First-principles data

At the ωB97M-V//ωB97X-D3(BJ) level, gaseous Y(NH2)(NMe2)2 (name: amidobis(dimethylamido)yttrium) shows an Y 5s contribution to the orbital occupied by the extra electron at the optimized anion geometry of 42 %, an Y 4d contribution to the orbital occupied by the extra electron at the optimized anion geometry of 18 %, a fraction of the excess-electron orbital not spanned by the occupied free-atom shells at the anion equilibrium geometry of 35 % and an rms radius of the added electron's orbital at the anion equilibrium geometry of 2.9 Å.